Sc₄PAs₃ (space group No. 65), +3% uniaxial strain parallel to [010] by r2SCAN → maximum first-shell bond length around arsenic 2.829 Å, average Poisson strain -0.430 %
AgLu₄LaS₈ (space group No. 160) by r2SCAN → effective mass of electrons 0.54 mₑ